DFT results

With rVV10, we obtain for monoclinic Co₈GeSn (space group C2/m) (remark: doubtful: it includes the strain energy of another functional's geometry) an E_form of 0.19 eV atom⁻¹.
Calculations on RbGaSbH (space group P3m1) with PBEsol (remark: doubtful: two programs disagree under PBEsol) yield an average high-frequency dielectric constant of 9.613 and a polarization-averaged long-wavelength refractive index of 3.100.